First-principles data

B3LYP-D4/C-PCM predicts that the first transition state for cleavage of the Al–P bond in the AlP cluster model Al(OH)2(H2O)-PH2 by OH⁻ in aqueous solution (3 further explicit waters, etchant at 1 mol/L, hydrolysis; at this point: Al-P breaks) has a Al-P distance (bond to the leaving group) of 3.498 Å and a magnitude of the imaginary frequency of 90 cm-1.